formula & space group & system & functional & remark & result \\
\hline
WCrCoIr & Pmmm & - & r2SCAN + spin-orbit coupling & - & orbital moments (spins along c, Co) 0.082 μB; orbital moments (spins along b, W) -0.046 μB \\
CoRhSi & P4/nmm & - & r2SCAN + spin-orbit coupling & - & orbital moments (spins along [0 1 −0.59], Co) 0.064 μB; orbital moments (spins along [0 1 −0.59], Rh) 0.009 μB; orbital moments (spins along a, Rh) 0.009 μB \\
CrMoF$_6$ & R-3 & - & r2SCAN + spin-orbit coupling & - & magnetic anisotropy constant -0.27 MJ/m³; magnetic anisotropy energy -0.087 meV per magnetic atom \\
tetragonal Mn$_2$NiGa & I-4m2 & - & DFT-r2SCAN & - & hydrostatic bulk modulus 58.2 GPa \\
ScIn$_2$VO$_6$ & R3 & - & r2SCAN + spin-orbit coupling & - & orbital moments (spins along [0.11 1 0], V) -0.035 μB \\
CoIr5Al6 & Cmmm & - & r2SCAN + spin-orbit coupling & - & orbital moments (spins along b, Co) 0.020 μB; orbital moments (spins along a, Co) 0.021 μB \\
Ni$_4$AuZn$_5$ & P4/mmm & - & DFT-r2SCAN & - & field gradient Vzz (Au) 15.5 ×10²¹ V/m²; field gradient's asymmetry (Au) 0.00; quadrupole coupling size (Au) 205 MHz; highest NQR line (Au) 103 MHz \\
P4/nbm BaAl$_2$Te$_4$(100) on I4/mmm bismuth oxyselenide (112) & - & - & r2SCAN+rVV10 with HSE06 band edges & - & conduction offset (film less substrate) 0.99 eV \\
FeIn$_2$PuO$_8$ & Cmmm & - & r2SCAN+U shifted to the HSE06 gap & - & direct absorption at 589 nm 3.5 per μm \\
Hf$_2$AuC & P6$_3$/mmc & - & DFT-r2SCAN & - & field gradient Vzz (Hf) 3.25 ×10²¹ V/m²; quadrupole coupling size (Hf) 265 MHz; highest NQR line (Hf) 56.8 MHz; field gradient Vzz (Au) -43.1 ×10²¹ V/m²; field gradient's asymmetry (Au) 0.00 \\
Hf$_2$FeCo & P4/mmm & - & r2SCAN + spin-orbit coupling & - & orbital moments (spins along c, Hf) -0.029 μB; orbital moments (spins along c, Fe) 0.020 μB; orbital moments (spins along [110], Hf) -0.027 μB \\
Co$_3$Ru & I4/mmm & - & r2SCAN + spin-orbit coupling & - & magnetic anisotropy constant -0.21 MJ/m³; magnetic anisotropy energy -0.016 meV per magnetic atom \\
FeRuO4 & I41md & - & r2SCAN+U & - & rms displacement along one axis at 0 K (Fe) 0.040 Å; rms displacement along one axis at 0 K (Ru) 0.030 Å; rms displacement along one axis at 0 K (O) 0.053 Å \\
Sr$_2$ZnMoO$_6$ & I4/m & $\mathrm{Nb_{Mo}}$, at the allowed chemical potentials that minimize its formation energy & r2SCAN with HSE06 band edges & - & formation energy with Fermi level at valence band top (charge -1) 2.18 eV \\
K$_2$TiO$_3$ & Cmcm & $\mathrm{Al_{Ti}}$, at the allowed chemical potentials that minimize its formation energy & r2SCAN with HSE06 band edges & - & formation energy with Fermi level in mid gap 0.75 eV \\
ZrTiCo2 & P4/mmm & - & r2SCAN + spin-orbit coupling & - & orbital moments (spins along c, Zr) -0.010 μB; orbital moments (spins along a, Zr) -0.007 μB; orbital moments (spins along a, Ti) -0.016 μB \\
Ca$_5$TaN$_4$F$_2$ & Amm2 & - & DFT-r2SCAN & - & energy above hull 81 meV/atom; cohesive energy 5.23 eV/atom; formation energy with spin-orbit coupling -1.953 eV/atom \\
film of Yb$_3$Ge$_5$ on InGaAs$_2$(110) & - & - & DFT-r2SCAN & - & interface energy -0.01 J/m² \\
AgInTeSe & Cc & - & GW (G₀W₀@r2SCAN) & - & theoretical band gap 1.1 eV \\
La4Pd9Al24 & P-1 & - & DFT-r2SCAN & - & mean Bader charge (Pd) -3.47 e; mean Bader charge (Al) 1.18 e \\
LiMn$_3$Se$_2$S$_4$ & P-3m1 & - & r2SCAN + spin-orbit coupling & - & orbital moments (spins along c, Se) 0.017 μB; orbital moments (spins along a, Se) 0.018 μB \\
CsK$_2$AuO$_2$ & Pnma & - & DFT-r2SCAN & - & field gradient Vzz (Au) -58.1 ×10²¹ V/m²; field gradient's asymmetry (Au) 0.00; quadrupole coupling size (Au) 769 MHz; highest NQR line (Au) 384 MHz \\
Y$_3$Pd$_2$Au$_3$ & P-62m & - & DFT-r2SCAN & - & field gradient Vzz (Au) 30.2 ×10²¹ V/m²; field gradient's asymmetry (Au) 0.19; quadrupole coupling size (Au) 400 MHz; highest NQR line (Au) 201 MHz \\
Ag5Au2Zn5 & C2/m & 197Au Mössbauer spectrum & DFT-r2SCAN & - & quadrupole splitting (Au) 0.71 mm/s; field gradient Vzz (Au) 6.58 ×10²¹ V/m²; field gradient's asymmetry (Au) 0.25 \\
8H-SiC & P63mc & Al on C's site, site 2b at 1/3 2/3 0.22 & r2SCAN with HSE06 band edges & further charges may be stable & unpaired electrons (charge +3) 2 \\
Gd$_3$Sb$_5$O$_{12}$ & I-43m & 300 K & DFT-r2SCAN & - & frequency below which heat is carried (50%) 35 cm-1; frequency below which heat is carried (90%) 123 cm-1 \\
La2MgZnS5 & Cmc21 & - & HSE06 + spin-orbit coupling & - & undoped Seebeck coefficient (900 K) -460 μV/K \\
L12 TiCo$_3$ & Pm-3m & $\mathrm{V_{Ti}}^{×}$, Ti-rich growth conditions & DFT-r2SCAN & - & unrelaxed formation energy 3.11 eV \\
CrTa$_2$F$_{12}$ & P-1 & - & r2SCAN + spin-orbit coupling & - & orbital moments (spins along [1 0.07 −0.64], Cr) -0.011 μB \\
a-O$_{0.6364}$La$_{0.1818}$Si$_{0.1818}$ & - & $\mathrm{Cu_{i}}$, site-averaged & DFT-HSE06 & this method missed its lab check; a learned potential made the glass; often inside a band & vertical level above valence band (charge +1 to +2) 0.13 eV; vertical level below conduction band (charge +1 to +2) 5.70 eV \\
FePt4Cu3 & P4/mmm & - & DFT-r2SCAN & - & field gradient Vzz (Pt) 8.34 ×10²¹ V/m²; field gradient's asymmetry (Pt) 0.35 \\
CsHgHfTe3 & P-1 & - & r2SCAN+rVV10 & - & field gradient Vzz (Hg) -22.6 ×10²¹ V/m²; field gradient's asymmetry (Hg) 0.43 \\